Q: What does a mean-field microkinetic model on RPBE//rev-vdW-DF2 (worse than guessing on published processes) give for the AB-type thermal ALD process for Ir on Ir(211) (A = [Ir(chd)(EtCp)], B = H2) (doses: 10 Pa for 2 s then 100 Pa for 10 s, with 5 s purges, chd: 1,3-cyclohexadiene) (remark: this model missed its lab check; every site acts as a step edge in the model; the precursor already loosens a ligand as it lands; the model has no sink for the precursor's carbon, so any that stays limits growth; unlimited, CVD-like growth from an endless supply of gas, with solid C favoured)?
A: The net growth per cycle of iridium at a deposition temperature of 300 °C is 42 atoms/nm² and the net growth per cycle of iridium at a deposition temperature of 400 °C is 45 atoms/nm².